## CdZn3Se3Te in R3m
PBEsol results
remark: doubtful
static dielectric constant κ: 11.3

## LiNbO3-type ZnGeO3 in R3c, +1.8% shear strain between [1-100] and [11-20]
r2SCAN results
static dielectric constant κ: 18.0

## monoclinic CaNb2O6 in C2/m, (001)-plane biaxial strain: +0.5%
PBEsol results
static dielectric constant κ: 16.7
measured: unstrained CaNb2O6 (Pbcn): static permittivity = 22.8 (298 K, component 11, at 5-500 kHz)

## monoclinic GaInS2 in P21/m
PBEsol results
remark: doubtful
static dielectric constant κ: 15.4

## cubic Cl6FrRbTi in F-43m
PBEsol results
static dielectric constant κ: 8.2

## InGaAl3As5 in Imm2
PBEsol results
remark: doubtful
static dielectric constant κ: 13.7

## trigonal KLuSe2 in P-3m1
PBEsol results
static dielectric constant κ: 12.8

## tetragonal BaS4Sr3 in P4/mmm
PBEsol results
static dielectric constant κ: 12.8

## monoclinic O8ScTa2Y in P2
r2SCAN results
static dielectric constant κ: 22.1

## LaSbO4 in I41/a
r2SCAN results
static dielectric constant κ: 18.1

## tetragonal Cl4CsMgRb in I4mm
r2SCAN results
static dielectric constant κ: 6.7

## HfO2 in P42/nmc
r2SCAN results
static dielectric constant κ: 120.9
measured: HfO2 (phase not stated): static permittivity = 25 (gate dielectric)

## tetragonal AgK4Na3O4 in I-42m
PBEsol results
static dielectric constant κ: 18.5

## MoSnO4 in P213, +1.5% biaxial strain in the (001) plane
r2SCAN results
static dielectric constant κ: 16.2

## tetragonal Br2Cl4Fr2NaSc in I4/mmm, at the lattice parameters of Fr2AgScBr2Cl4
r2SCAN results
static dielectric constant κ: 7.3

## orthorhombic K2PdSe2 in Cmc21
r2SCAN results
static dielectric constant κ: 9.2